Simulation summary

A free-standing (100) slab, 0.69 nm thick, of NbAs (niobium monoarsenide) (No. 109) (4 layers of atoms, upper face decorated with ordered nitrogen adatoms at an areal density of 2.4 nm⁻²) was studied in r²SCAN (remark: not checked against measurements; magnetic here, unlike the bulk, perhaps spuriously; for the clean film: not relaxed again in its lowest spin state), where its nitrogen adsorption energy ΔE_ads per adatom (referenced to ½ N2, negative if favorable, without zero-point correction) equals -2.88 eV.